Calculated properties

| Formula | Space group | Method | Wavelength (dip in reflectance) [nm] | Reflectance (dip in reflectance) [%] |
|---|---|---|---|---|
| Sr2Co4GaSi3 | P4mm | r2SCAN | 600 | 39 |
| Ba2GaAl4Ge3 | P-4m2 | r2SCAN | 690 | 53 |
| FeNi5Al4 | P4/mmm | r2SCAN | 560 | 41 |
| MgGa2Ge | P4/mmm | r2SCAN | 470 | 79 |
| Sr2Au2Al | C2/m | r2SCAN | 480 | 53 |
| Ca2Au3Zn | Cm | r2SCAN | 590 | 49 |
| TbCuIn | P-62m | r2SCAN | 420 | 43 |
| ScCu3 | Pmmn | r2SCAN | 510 | 45 |
| La2MgGa4Al3 | P-4m2 | r2SCAN | 690 | 57 |
| Zr2TiNbN | P4/mmm | r2SCAN | 440 | 48 |
| Ca2MgNi3As4 | P-4m2 | r2SCAN | 580 | 24 |
| TiVS4 | C2/m | r2SCAN+rVV10 | 450 | 27 |
| BaMg5 | F-43m | r2SCAN | 410 | 75 |
| Sc4RhPdGa2 | R-3m | r2SCAN | 580 | 31 |
| Sc6CuSe2 | P-62m | r2SCAN | 460 | 37 |
| Sc3Ga2Al4 | C2/m | r2SCAN | 520 | 49 |
| Mg3Pt4B3 | I-43d | r2SCAN | 390 | 44 |
| BaCa2Ga4 | Immm | r2SCAN | 500 | 40 |
| YCu6O8 | Fm-3m | r2SCAN | 460 | 18 |
| YMgZnGa | F-43m | r2SCAN | 710 | 43 |
| bcc Sn | - | r2SCAN | 680 | 85 |
| B19 MoIr | - | r2SCAN | 670 | 53 |
| ZrTiMoPt | F-43m | r2SCAN | 580 | 54 |
| AuZn3 | P63/mmc | r2SCAN | 720 | 41 |